Relaxed structures from a DFT study of Al on Si's site next to P on Si's site in SiC (P63mc); 4H polytype

They can include metastable forms, forms that only their symmetry keeps from distorting, and reference structures, such as a clean host or a free molecule. Many lattices were held, and may come from another functional. Learned potentials proposed many of the starting structures, and made any amorphous part.

A supercell with the defect (1 Al, 48 C, 1 P and 46 Si atoms), relaxed in r2SCAN:
96
Lattice="9.2337 5.3311 0 -9.2337 5.3311 0 0 5.3311 10.0772" pbc="T T T"
Si 4.601 2.668 0.008
Si 3.079 5.319 0.004
Si -1.524 7.993 0.005
Si 1.544 7.995 0.002
Si -0.008 10.641 0.002
C 6.157 5.328 1.826
C 1.538 2.664 1.89
C -6.157 5.33 1.887
C -3.077 5.33 1.889
C 0.001 5.331 1.888
C 3.078 5.33 1.89
C -4.617 7.993 1.892
C -1.538 7.993 1.89
C 1.54 7.995 1.893
C 4.618 7.995 1.888
C 0.001 10.661 1.891
C -1.536 2.665 1.97
Si -0.008 1.785 2.53
Si -4.615 4.443 2.517
Si -1.536 4.431 2.526
Si 1.534 4.439 2.521
Si 4.607 4.434 2.512
Si -6.162 7.106 2.52
Si -3.076 7.101 2.521
Si 0.004 7.101 2.523
Si 3.081 7.109 2.521
Si 6.169 7.13 2.518
Si -1.524 9.764 2.514
Si 1.541 9.772 2.522
C 1.54 4.442 4.416
C -1.537 4.45 4.424
C -6.154 7.106 4.413
C -3.076 7.107 4.414
C 0 7.109 4.417
C 3.079 7.106 4.413
C 6.149 7.096 4.413
C -4.611 9.774 4.404
C -1.544 9.775 4.407
C 1.541 9.772 4.416
C 4.617 9.77 4.411
C 0.009 12.435 4.426
Si -3.078 5.331 5.029
Si -0.001 5.333 5.043
Si 3.078 5.331 5.037
Si -7.693 7.996 5.042
Si -4.617 7.993 5.034
Si -1.54 7.995 5.047
Si 1.541 7.996 5.038
Si 4.617 7.994 5.037
Si 7.695 7.997 5.031
Si -3.079 10.663 5.041
Si 0.002 10.665 5.04
Si 3.079 10.662 5.038
C -0.001 5.331 6.931
C -4.621 7.993 6.922
C -1.541 7.995 6.942
C 1.543 7.995 6.92
C 4.618 7.999 6.929
C -6.154 10.661 6.927
C -3.079 10.665 6.92
C -0.001 10.665 6.922
C 3.079 10.663 6.932
C 6.149 10.66 6.913
C -1.543 13.33 6.93
C 1.539 13.329 6.928
Si 6.153 8.894 7.543
Si 4.624 11.548 7.542
Si -1.552 6.206 7.553
Si 1.536 6.223 7.556
Si -6.158 8.885 7.558
Si -3.09 8.895 7.567
Si 0.011 8.892 7.567
Si 3.075 8.884 7.559
Si -4.616 11.554 7.557
Si -1.541 11.551 7.554
Si 1.538 11.554 7.557
Si 0.001 14.216 7.558
C -1.596 6.105 9.445
C -3.151 8.935 9.422
C 0.069 8.925 9.421
C -1.543 11.56 9.45
C 1.521 6.221 9.451
C -6.163 8.879 9.454
C 3.088 8.886 9.455
C 6.147 8.929 9.475
C 4.673 11.521 9.47
C -4.623 11.575 9.452
C 1.561 11.564 9.453
C 0.007 14.203 9.455
Si -4.603 8.022 10.075
Al -1.545 8.01 10.074
Si 1.533 8.009 10.07
Si -6.16 10.665 10.073
Si -3.089 10.661 10.069
Si 0.014 10.657 10.067
P 6.17 10.651 10.065

A supercell with the defect (1 Al, 48 C, 1 P and 46 Si atoms), relaxed in HSE06:
96
Lattice="9.2337 5.3311 0 -9.2337 5.3311 0 0 5.3311 10.0772" pbc="T T T"
Si 4.602 2.669 0.008
Si 3.079 5.319 0.004
Si -1.524 7.994 0.004
Si 1.544 7.995 0.001
Si -0.008 10.642 0.002
C 6.157 5.328 1.823
C 1.538 2.664 1.89
C -6.157 5.33 1.887
C -3.077 5.33 1.889
C 0.001 5.331 1.888
C 3.078 5.33 1.89
C -4.617 7.993 1.892
C -1.538 7.993 1.89
C 1.54 7.995 1.893
C 4.618 7.995 1.888
C 0.001 10.661 1.892
C -1.536 2.665 1.974
Si -0.007 1.784 2.531
Si -4.615 4.443 2.517
Si -1.536 4.432 2.527
Si 1.534 4.439 2.52
Si 4.607 4.434 2.511
Si -6.162 7.105 2.52
Si -3.076 7.101 2.521
Si 0.004 7.101 2.523
Si 3.081 7.109 2.521
Si 6.168 7.129 2.518
Si -1.524 9.765 2.513
Si 1.541 9.772 2.522
C 1.54 4.441 4.416
C -1.537 4.45 4.425
C -6.154 7.105 4.413
C -3.076 7.107 4.414
C 0 7.109 4.417
C 3.079 7.106 4.413
C 6.148 7.095 4.413
C -4.61 9.774 4.404
C -1.544 9.775 4.407
C 1.541 9.772 4.416
C 4.617 9.77 4.412
C 0.009 12.435 4.426
Si -3.078 5.33 5.029
Si 0 5.333 5.043
Si 3.079 5.331 5.036
Si -7.693 7.995 5.041
Si -4.617 7.993 5.034
Si -1.54 7.995 5.046
Si 1.541 7.996 5.037
Si 4.617 7.994 5.037
Si 7.695 7.997 5.03
Si -3.079 10.663 5.041
Si 0.002 10.665 5.039
Si 3.079 10.661 5.038
C -0.001 5.331 6.931
C -4.621 7.993 6.923
C -1.541 7.995 6.941
C 1.543 7.995 6.92
C 4.618 7.999 6.93
C -6.154 10.661 6.927
C -3.079 10.665 6.92
C -0.001 10.665 6.921
C 3.079 10.663 6.933
C 6.149 10.66 6.914
C -1.544 13.33 6.93
C 1.539 13.329 6.928
Si 6.153 8.894 7.544
Si 4.624 11.548 7.542
Si -1.552 6.206 7.553
Si 1.536 6.223 7.556
Si -6.158 8.885 7.558
Si -3.09 8.895 7.566
Si 0.011 8.892 7.566
Si 3.075 8.884 7.559
Si -4.616 11.553 7.557
Si -1.541 11.551 7.554
Si 1.538 11.554 7.557
Si 0.001 14.216 7.558
C -1.598 6.102 9.445
C -3.153 8.936 9.421
C 0.07 8.926 9.421
C -1.543 11.561 9.45
C 1.521 6.221 9.451
C -6.163 8.879 9.454
C 3.088 8.887 9.455
C 6.147 8.93 9.475
C 4.674 11.52 9.471
C -4.623 11.576 9.452
C 1.562 11.565 9.453
C 0.007 14.203 9.455
Si -4.604 8.021 10.075
Al -1.545 8.01 10.074
Si 1.534 8.009 10.069
Si -6.16 10.665 10.072
Si -3.089 10.662 10.068
Si 0.014 10.658 10.066
P 6.169 10.65 10.064

A supercell with the defect (1 Al, 48 C, 1 P and 46 Si atoms), relaxed in PBEsol:
96
Lattice="9.2337 5.3311 0 -9.2337 5.3311 0 0 5.3311 10.0772" pbc="T T T"
Si 4.603 2.669 0.008
Si 3.079 5.319 0.004
Si -1.525 7.995 0.004
Si 1.543 7.996 0.002
Si -0.008 10.642 0.002
C 6.157 5.327 1.823
C 1.539 2.664 1.89
C -6.156 5.33 1.887
C -3.077 5.33 1.889
C 0 5.331 1.888
C 3.078 5.33 1.89
C -4.616 7.993 1.893
C -1.538 7.993 1.89
C 1.54 7.995 1.893
C 4.617 7.994 1.888
C 0.002 10.662 1.891
C -1.535 2.664 1.972
Si -0.006 1.784 2.531
Si -4.615 4.442 2.517
Si -1.536 4.433 2.527
Si 1.534 4.439 2.521
Si 4.608 4.434 2.512
Si -6.161 7.105 2.521
Si -3.076 7.101 2.521
Si 0.004 7.102 2.523
Si 3.08 7.109 2.521
Si 6.167 7.127 2.518
Si -1.525 9.765 2.513
Si 1.541 9.772 2.522
C 1.54 4.442 4.416
C -1.537 4.45 4.424
C -6.154 7.105 4.413
C -3.076 7.108 4.414
C 0 7.109 4.417
C 3.079 7.106 4.413
C 6.148 7.095 4.412
C -4.61 9.774 4.404
C -1.544 9.775 4.406
C 1.541 9.772 4.416
C 4.617 9.77 4.411
C 0.01 12.435 4.426
Si -3.078 5.331 5.029
Si 0 5.333 5.043
Si 3.079 5.331 5.037
Si -7.693 7.996 5.042
Si -4.617 7.993 5.034
Si -1.539 7.996 5.046
Si 1.541 7.996 5.037
Si 4.617 7.994 5.037
Si 7.695 7.997 5.029
Si -3.079 10.663 5.041
Si 0.002 10.665 5.039
Si 3.08 10.662 5.039
C -0.001 5.331 6.931
C -4.621 7.993 6.923
C -1.541 7.995 6.941
C 1.543 7.994 6.919
C 4.618 7.999 6.93
C -6.154 10.661 6.927
C -3.079 10.665 6.92
C -0.002 10.664 6.921
C 3.079 10.663 6.933
C 6.149 10.66 6.914
C -1.544 13.33 6.929
C 1.539 13.329 6.928
Si 6.153 8.894 7.545
Si 4.623 11.549 7.543
Si -1.551 6.207 7.553
Si 1.536 6.223 7.556
Si -6.158 8.885 7.559
Si -3.09 8.895 7.565
Si 0.01 8.892 7.565
Si 3.075 8.884 7.559
Si -4.616 11.553 7.557
Si -1.541 11.551 7.553
Si 1.537 11.554 7.557
Si 0 14.216 7.558
C -1.598 6.103 9.445
C -3.152 8.935 9.421
C 0.069 8.925 9.421
C -1.543 11.561 9.45
C 1.522 6.221 9.451
C -6.163 8.879 9.454
C 3.088 8.886 9.455
C 6.147 8.93 9.476
C 4.674 11.52 9.471
C -4.622 11.575 9.452
C 1.561 11.565 9.453
C 0.007 14.203 9.455
Si -4.605 8.019 10.075
Al -1.545 8.009 10.074
Si 1.534 8.008 10.07
Si -6.159 10.664 10.072
Si -3.088 10.662 10.069
Si 0.013 10.659 10.067
P 6.169 10.651 10.064

A supercell with the defect (1 Al, 48 C, 1 P and 46 Si atoms), relaxed in RPBE:
96
Lattice="9.2337 5.3311 0 -9.2337 5.3311 0 0 5.3311 10.0772" pbc="T T T"
Si 4.602 2.668 0.008
Si 3.078 5.32 0.003
Si -1.525 7.994 0.004
Si 1.543 7.996 0.002
Si -0.007 10.642 0.002
C 6.157 5.328 1.827
C 1.539 2.664 1.89
C -6.156 5.33 1.887
C -3.077 5.33 1.889
C 0 5.331 1.888
C 3.078 5.33 1.89
C -4.616 7.993 1.893
C -1.538 7.993 1.89
C 1.54 7.995 1.893
C 4.617 7.994 1.888
C 0.001 10.662 1.892
C -1.535 2.664 1.972
Si -0.006 1.784 2.531
Si -4.615 4.442 2.517
Si -1.536 4.432 2.527
Si 1.534 4.439 2.521
Si 4.608 4.434 2.513
Si -6.161 7.105 2.52
Si -3.076 7.101 2.521
Si 0.003 7.101 2.523
Si 3.08 7.109 2.521
Si 6.168 7.128 2.519
Si -1.525 9.765 2.514
Si 1.541 9.772 2.522
C 1.54 4.442 4.416
C -1.537 4.451 4.424
C -6.154 7.106 4.413
C -3.076 7.108 4.414
C 0 7.109 4.417
C 3.079 7.106 4.413
C 6.148 7.096 4.413
C -4.61 9.774 4.404
C -1.544 9.775 4.407
C 1.541 9.772 4.416
C 4.617 9.77 4.411
C 0.01 12.435 4.426
Si -3.078 5.331 5.029
Si 0 5.333 5.042
Si 3.079 5.331 5.037
Si -7.693 7.996 5.041
Si -4.617 7.993 5.034
Si -1.539 7.996 5.047
Si 1.541 7.996 5.037
Si 4.617 7.994 5.037
Si 7.695 7.997 5.029
Si -3.079 10.663 5.041
Si 0.002 10.665 5.039
Si 3.079 10.662 5.039
C 0 5.331 6.931
C -4.621 7.993 6.923
C -1.541 7.995 6.942
C 1.543 7.994 6.919
C 4.618 7.999 6.93
C -6.154 10.661 6.928
C -3.079 10.665 6.92
C -0.002 10.664 6.921
C 3.079 10.663 6.933
C 6.149 10.66 6.914
C -1.543 13.33 6.929
C 1.539 13.329 6.928
Si 6.153 8.893 7.544
Si 4.623 11.549 7.543
Si -1.551 6.207 7.553
Si 1.536 6.223 7.556
Si -6.158 8.885 7.559
Si -3.09 8.894 7.566
Si 0.01 8.892 7.566
Si 3.075 8.884 7.559
Si -4.616 11.553 7.557
Si -1.541 11.551 7.554
Si 1.537 11.554 7.557
Si 0 14.216 7.558
C -1.595 6.106 9.444
C -3.151 8.934 9.421
C 0.069 8.925 9.421
C -1.543 11.56 9.449
C 1.522 6.222 9.451
C -6.163 8.879 9.453
C 3.088 8.886 9.455
C 6.147 8.927 9.474
C 4.671 11.522 9.47
C -4.622 11.575 9.452
C 1.561 11.565 9.453
C 0.007 14.203 9.454
Si -4.605 8.02 10.075
Al -1.544 8.01 10.074
Si 1.534 8.009 10.07
Si -6.16 10.665 10.072
Si -3.088 10.662 10.069
Si 0.013 10.659 10.067
P 6.169 10.651 10.065
